{"compound": "SnMg3SeTe3", "space_group": "R3m, rhombohedral", "method": "GGA-PBEsol", "E_form [eV per atom]": -0.75}
{"compound": "Ga4N2PSb", "space_group": "R3m, rhombohedral", "method": "r2SCAN+rVV10", "E_form [eV per atom]": -0.20}
{"compound": "In4Rh6NbTi", "space_group": "Cmmm, orthorhombic", "method": "optB88-vdW", "remark": "doubtful: it includes the strain energy of another functional's geometry", "E_form [eV per atom]": -0.43}
{"compound": "In2CuPdNi2", "space_group": "P3m1, trigonal", "method": "MACE-MPA-0 (machine-learned potential)", "E_form [eV per atom]": -0.17}
{"compound": "W4HfTa", "space_group": "C2/m, monoclinic", "method": "GGA-PBEsol", "E_form [eV per atom]": -0.04}
{"compound": "GaZn2AuBa", "space_group": "I4mm, tetragonal", "method": "PBEsol+D3(BJ)", "E_form [eV per atom]": -0.40}
{"compound": "Co2RuW2Si4", "space_group": "P3m1, trigonal", "method": "r2SCAN+rVV10", "E_form [eV per atom]": -0.20}
{"compound": "Ti3Hf3Y4O18", "space_group": "Cm, monoclinic", "method": "r2SCAN meta-GGA", "E_form [eV per atom]": -3.65}
{"compound": "Ga2Zn2La3", "space_group": "C2/m, monoclinic", "method": "HSE06 hybrid DFT", "E_form [eV per atom]": -0.54}
{"compound": "Bi12HfO20", "space_group": "I23", "method": "MACE-MPA-0 (machine-learned potential)", "E_form [eV per atom]": -1.57}
{"compound": "Co2UGe2", "space_group": "I4/mmm, tetragonal", "method": "PET-OMat-S (machine-learned potential)", "E_form [eV per atom]": -0.32}
{"compound": "TlInAl2Po4", "space_group": "P4/mcc", "method": "BEEF-vdW", "remark": "doubtful: it includes the strain energy of another functional's geometry", "E_form [eV per atom]": -0.25}
{"compound": "cubic TiSnO3", "system": "initialized in Pm-3m symmetry", "method": "GGA-PBEsol", "E_form [eV per atom]": -2.32}
{"compound": "MoCu3S4", "space_group": "Imm2", "method": "SevenNet-0 (machine-learned potential)", "E_form [eV per atom]": -0.33}
{"compound": "Hf2MgN", "space_group": "R-3m, rhombohedral", "system": "C2/m starting geometry", "method": "RPA@r2SCAN", "E_form [eV per atom]": -0.83}
{"compound": "CrW2TiN2", "space_group": "P4mm, tetragonal", "method": "OFR2", "E_form [eV per atom]": -0.76}